Calculated properties

| formula | case | theory | remark | result |
|---|---|---|---|---|
| the aqueous oxidation of the Si-H bond of Si(OSiH3)2(SiH3)-H (a cluster model of silicon's native oxide) by ClO⁻ | 3 further explicit waters, etchant at 1 mol/L, multistep oxidation | r2SCAN-D4/SMD//B3LYP-D4 | this method missed its lab check; the change with temperature is unreliable; only the oxidant's O transfer was searched, and its Cl transfer may be much faster | log10 of the Eyring rate constant per bond (s⁻¹) at 80 °C and 1 M etchant 6.2 |
| overall reaction 5 TiI4(g) + 4 SiCl4(g) + 18 H2(g) ⟶ Ti5Si4(s) + 16 HCl(g) + 20 HI(g) | - | CCSD(T) with measured sublimation enthalpies and rev-vdW-DF2's formation energy of the solid | - | 298 K reaction enthalpy 24.30 eV |
| dissociation of adsorbed SiH3N(CH3)2 into adsorbed SiH2N(CH3)2 and H on CO-precovered Co/Si-terminated CoSi(100) (3.4 CO/nm²) | A = 1.17 nm² | harmonic transition-state theory on optB88-vdW//rev-vdW-DF2 | the same calculation in rev-vdW-DF2 missed its lab check on clean surfaces' barriers; may be too fast, as any rise to the separated fragments isn't counted | log10 of the reactive sticking probability at 300 °C, assuming no blocking by the layer 0.0 |
| single Ta atom adsorbed on Cu(100) at a biaxial strain of −3% | - | RPBE | the same calculation in r2SCAN+rVV10 missed its lab check on metal adatoms; functionals disagree on its spin | Ead, free-atom reference (negative for exothermic adsorption) -3.840 eV |
| Ni at the (11-24)[1-100] symmetric tilt grain boundary in hcp Ru | 1.55 solute atoms per nm² | DFT-PBEsol | the same calculation in r2SCAN missed its lab check | minimum segregation energy over all sites, relative to the most stable bulk Ru site (negative if bound) -0.41 eV |
| homogeneous gas-phase protolytic reaction between Si(CH3)2(OH)2 and H2O producing Si(CH3)(OH)3 and CH4 | - | CCSD(T)//ωB97X-D3(BJ) | - | enthalpy of reaction at 298 K -115.7 kJ mol⁻¹ |
| amorphous SiO2 with 2.1 OSiMe3 and 2.1 OH per nm² | C atom (in C4H13HfO4; bonded to 3 H and O; C-O 1.44 Å) of reacted Hf(OMe)4 (turned into C4H13HfO4 (with H from the slab, on O)), coverage 0.69 per nm² | HSE06 ΔSCF on r2SCAN+rVV10 geometries | not checked against measurements; one small patch, and a learned potential made the glass; the surface is metastable, as it has a lower form; other products may be lower | C 1s BE shift referenced to C with 3 H and one O as bonded neighbours in Hf(OMe)4 vapour -0.42 eV |
| amorphous ternary oxide containing indium and zinc in a mole ratio of 1 to 3 | O atom (bonded to 1 In and 2 Zn; 1.56 Å from the defect) at interstitial H (charge +1; as a hydroxyl; nearest metals Zn at 2.3 Å, Zn at 2.4 Å, In at 2.6 Å, In at 2.8 Å and In at 2.9 Å) | DFT (r2SCAN) | such values missed their lab check; a learned potential made the glass | ¹⁷O quadrupole coupling constant (C_Q) -3.10 MHz; quadrupolar asymmetry 0.84 |